Computed values

[r²SCAN] CsLaO2 (space group R-3m): effective mass of electrons = 0.52 mₑ
[r²SCAN] ordered In0.25Al0.75P0.75Sb0.25 (space group Pmm2), +2% uniaxial strain parallel to [001]: effective mass of electrons = 0.31 mₑ
[LDA] InPS (space group C2/m): effective mass of electrons = 0.23 mₑ
[HSE06+D3] C5H6N2O5 (space group P-1) (remark: doubtful): effective mass of electrons = 6.17 mₑ
[mBJ+SOC] TlHgF3 (space group Pm-3m): effective mass of electrons = 0.87 mₑ
[HSE] PbSnS2 (space group Amm2): effective mass of electrons = 0.21 mₑ
[HSE06+D3] n-butane (C4H10), ε_biax = -2.4% in the (001) plane (remark: doubtful: two programs disagree under rVV10): effective mass of electrons = 2.07 mₑ
[TASK] scandium(III) telluride (space group Fmm2): effective mass of electrons = 0.67 mₑ